DFT results

compound	symmetry	case	functional	remark	result
Ba2CuO3	Immm	nitrogen atom occupying an oxygen lattice site (next to 2 Cu), x_N = 16.7%	DFT (r2SCAN)	-	length of lattice vector a 3.834 Å; length of lattice vector b 4.054 Å; c 13.17 Å; average distance from the dopant site to its 2 nearest neighbors 1.977 Å; volumetric strain based on volume per atom 0.225 %
A15 V3Ir	-	rhodium atom occupying an iridium lattice site, 1 in every 8 substituted	DFT (r2SCAN)	-	energy of substitution 0.78 eV
TiW2MoAl12	Pmm2	neutral Mo-on-W antisite (site 2 of 2), 32-atom cell, from the pure elements	r²SCAN+SOC	doubtful: it includes the strain energy of another functional's geometry	E_form -0.76 eV
MgIrGe(100) surface	P4/nmm	12.2-Å-thick slab	DFT-LDA	doubtful: it includes the strain energy of another functional's geometry	surface energy per unit area 1.59 J/m2